Q: What does PET-OMat-S (machine-learned potential) give for the point defect Ni_Fe in TlFe2S2 (I4/mmm, tetragonal) (1-in-10 replacement)?
A: The ΔE_sub is 0.21 eV.

Task: estimate the DFT (r2SCAN) result for the (010) surface plane of LaPTe (Pnma, orthorhombic) (t_film = 10.1 Å).
Answer: specific surface energy 0.78 J/m²

Task: estimate the DFT (r2SCAN) result for Co substituting for Fe in Hf2FeIr (Fm-3m) (1 in 8).
Answer: density of electronic states g(E) within roughly 0.4 eV on either side of the Fermi level 0.414 states/eV per atom, spin polarisation in the vicinity of the Fermi level 47.72 %, M_tot per cell 8.732 μ_B and largest local spin magnetic moment μ_spin 1.743 μ_B

Q: What does DFT (r2SCAN) give for the point defect S_Br (3-fold site) in ordered Cs0.6Li0.4Br (Cm, monoclinic) (1-in-15 replacement)?
A: The M_tot per cell is 1 μ_B and the largest local spin magnetic moment μ_spin is 0.623 μ_B.

Q: What does hybrid DFT (HSE06) give for the point defect P_Se in a sheet of PtHfS3Se (dopant: P, 25%)?
A: The calculated max. energy gap near EF is 1.426 eV, the calculated ε(lowest unoccupied) − ε(highest occupied) is 1.426 eV, the M_tot per cell is 1 μ_B and the largest local spin magnetic moment μ_spin is 0.419 μ_B.

Q: What does PET-OMat-S (machine-learned potential) give for the neutral point defect Ir_Co in Ga2CoIr (Fm-3m, cubic) (vs. pure elements, 32 atoms/cell)?
A: The formation energy E_f is -0.11 eV.

Task: estimate the SevenNet-0 (machine-learned potential) result for a neutral Ga interstitial in InGa7Se5S3 (P3m1) (48-atom cell, from the pure elements) (remark: doubtful: it includes the strain energy of another functional's geometry).
Answer: formation energy E_f 1.19 eV

Q: What does HSE12s give for Sr2TiPd3As4 (P-4m2)?
A: The density of electronic states g(E) within roughly 0.4 eV on either side of the Fermi level is 0.312 states/eV per atom.

Task: estimate the DFT (r2SCAN) result for RuCo2GeSi2 (P4mm) (remark: doubtful).
Answer: lowest ω_opt(Γ) (< 0 if imaginary) 106.4 1/cm

Task: estimate the DFT (r2SCAN) result for Ta2TiGe3Si3 (C2, monoclinic).
Answer: length of lattice vector a 4.841 Å, unit cell dimension b 8.412 Å, c-axis lattice parameter 6.668 Å, volumetric mass density 8.707 g/cm3, mean nearest-neighbor separation 2.607 Å and interaxial angle β in the conventional cell 90.15 degrees

Task: estimate the DFT (PBEsol) result for the neutral point defect Te_Se in a sheet of Te2As2Se (supercell size: 60 atoms).
Answer: conduction band minimum below the vacuum level 4.10 eV

Task: estimate the r2SCAN+SOC result for the (010) surface of Zr3S (Cmcm) (10.0 Å film).
Answer: calculated band-gap energy 0.00 eV

Task: estimate the DFT (PBEsol) result for SnPbMgSe3 (P3m1, trigonal).
Answer: Voigt–Reuss–Hill shear modulus 29.18 GPa, polycrystalline Young's modulus (Hill) 74.87 GPa, single-crystal elastic constant C11 91.42 GPa, single-crystal elastic constant C12 35.89 GPa, single-crystal elastic constant C13 44.07 GPa and single-crystal elastic constant C33 86.78 GPa

Task: estimate the DSH result for Ga5AlN4P2 (P3).
Answer: calculated max. energy gap near EF 1.585 eV and calculated ε(lowest unoccupied) − ε(highest occupied) 1.585 eV

Task: estimate the DFT (r2SCAN) result for NbScSi (P4/nmm, tetragonal).
Answer: ΔEf -0.69 eV/atom

Task: estimate the DFT (PBEsol) result for Ni4Pt5Fe4 (I4/m, tetragonal).
Answer: length of lattice vector a 9.462 Å, c-axis lattice parameter 3.689 Å, volumetric mass density 14.41 g/cm3, mean nearest-neighbor separation 2.514 Å and shortest interatomic distance 2.493 Å

Task: estimate the DFT (r2SCAN) result for the point defect Ca_Sr in Ta4Sr3O12 (Im-3, cubic) (1-in-6 replacement).
Answer: ΔE_sub 0.43 eV

Task: estimate the r2SCAN+rVV10 result for the (110) surface of InGaBi2 (I-42d) (6.9 Å film).
Answer: ionization potential (IP) 4.37 eV

Q: What does DFT (PBEsol) give for a neutral N vacancy (next to 3 Ge and 1 Si) in ZrGe4SiN8 (R3m) (28-atom cell, from the pure elements)?
A: The formation energy E_f is 3.13 eV.

Task: estimate the DFT (r2SCAN) result for the neutral point defect Sc_i in Sc2LuYO6 (R3, rhombohedral) (vs. pure elements, 40 atoms/cell) (remark: doubtful).
Answer: formation energy E_f 3.61 eV

Task: estimate the evGW0@r2SCAN result for ordered In0.125Ga0.875P (I-4m2, tetragonal).
Answer: calculated max. energy gap near EF 1.944 eV and calculated ε(lowest unoccupied) − ε(highest occupied) 1.944 eV

Task: estimate the DFT (r2SCAN) result for VTi2ZrN4 (F222, orthorhombic).
Answer: density of electronic states g(E) within roughly 0.4 eV on either side of the Fermi level 0.388 states/eV per atom and largest local spin magnetic moment μ_spin 1.758 μ_B

Q: What does hybrid DFT (HSE06) give for Cl substituting for N (next to 2 Hf, 2 Ta and 2 Zr) in HfZr3Ta2N6 (Cm) (1 in 18) (remark: doubtful: it includes the strain energy of another functional's geometry)?
A: The ΔE_sub is 5.11 eV.

Q: What does SOGGA11 give for the neutral point defect Rh_In in InRh2Mn (P4/mmm, tetragonal) (biaxially strained by -1% in the (001) plane, supercell of 32 atoms, pure-element chemical potentials) (remark: doubtful: it includes the strain energy of another functional's geometry)?
A: The formation energy E_f is 1.19 eV.